r²SCAN+rVV10 shifted to the HSE06 gap gives C₁₈H₆F₁₈N₂ [#2] a refractive index for 589 nm light polarised at an angle of 49° to the b-axis of 1.47, a refractive index for 589 nm light polarised at an angle of 43° to the b-axis of 1.70 and a principal refractive index at 589 nm (44° from a) of 1.83.